Simulation summary

rutile SnO2, defect pair of a nitrogen dopant on an oxygen site and a nitrogen dopant on an oxygen site (N_O–N_O), charge -1, spin 1/2, about Cs symmetry, nucleus: Sn with 6 O at 2.04 to 2.07 Å, 4.7 Å from the atom with the most spin
functional: HSE06
remark: the isotropic part lacks core polarization
isotropic component of the tin-119 hyperfine tensor: 22.7 MHz
A_dip(¹¹⁹Sn) (A∥ = A_iso + 2A_dip): 0.60 MHz